DFT (LDA) gives N₅NbTa₃V [No. 156] (remark: doubtful: it includes the strain energy of another functional's geometry) a formation energy of -1.77 eV per atom.
DFT-PBEsol gives CN₃V₃Zr [No. 38] a formation energy of -1.11 eV per atom.
DFT-r2SCAN gives NaO₆SbTi₂ [No. 12] a formation energy of -2.53 eV per atom.
r²SCAN+SOC gives Ga₅IrTa [No. 123] a formation energy of -0.20 eV per atom.
BEEF-vdW predicts that WMo2STe4Se [Cm] has a formation energy of -0.34 eV per atom.
DFT-r2SCAN predicts that Ba₂H₃I [No. 164] has a formation energy of -1.10 eV per atom.
OFR2 predicts that AuLaSi [No. 47] (remark: doubtful: it includes the strain energy of another functional's geometry) has a formation energy of -0.89 eV per atom.
MACE-MPA-0 (machine-learned potential) predicts that Br₆RbScSn [No. 149] has a formation energy of -1.62 eV per atom.
optB88-vdW predicts that AgHg₂InS₂Se₂ [No. 8] has a formation energy of -0.28 eV per atom.
DFT-PBEsol gives NiCu5 [P2/m] a formation energy of 0.00 eV per atom.
DFT-r2SCAN predicts that MgIn2SnN4 [I-42m] has a formation energy of -0.28 eV per atom.
vdW-DF3-opt2 gives Au₂CdSeSnTe₃ [No. 8] a formation energy of -0.10 eV per atom.
SevenNet-l3i5 (machine-learned potential) predicts that Au₂HfSr [No. 123] has a formation energy of -0.57 eV per atom.
DFT-HSE06 predicts that CaFe₄MgO₆ [No. 12] has a formation energy of -1.96 eV per atom.
DFT-HSE06 predicts that GeN₂Nb₄P [No. 187] has a formation energy of -0.87 eV per atom.
rev-vdW-DF2 gives C₂Ge₃Mo₄SiSr₂ [No. 107] (remark: doubtful: it includes the strain energy of another functional's geometry) a formation energy of -0.23 eV per atom.